crystal	symmetry	theory	remark	Cs2SnBr4I2–Cs2SnCl4I2 mixing energy (I4/mmm endmembers as reference) [meV atom⁻¹]
Cs2SnBr2Cl2I2	Fmmm	HSE06 hybrid DFT	doubtful: it includes the strain energy of another functional's geometry	1.796